Simulation summary

KBiHf2O6 in Pmm2, No. 25, at 10 GPa | r2SCAN meta-GGA | calculated minimum direct band gap 4.293 eV
ordered Ge0.25Si0.75 in P-4m2, No. 115 | PBE0@PBE | calculated minimum direct band gap 1.794 eV
MgZnHgTe3 in Imm2, No. 44, -1% (001) biaxial strain | GGA-PBEsol | calculated minimum direct band gap 0.729 eV
HfZrGe2O8 in P2, No. 3, in the unit cell of HfZrTi2O8 | GGA-PBE | calculated minimum direct band gap 3.108 eV